{"formula": "tetragonal AlBeMn4V2", "sg": "P4/nmm, No. 129", "xc": "r2SCAN", "total magnetic moment per atom [μB/atom]": 1.0}
{"formula": "hexagonal VTl3Br5", "sg": "P6_3/mcm, No. 193", "xc": "r²SCAN+U", "total magnetic moment per atom [μB/atom]": 0.0}
{"formula": "tetragonal VCsF4", "sg": "P4/mmm, No. 123", "xc": "r²SCAN+U", "total magnetic moment per atom [μB/atom]": 0.0}
{"formula": "tetragonal BeCrVB2", "sg": "P4_2/mnm, No. 136", "xc": "r2SCAN", "total magnetic moment per atom [μB/atom]": 0.5}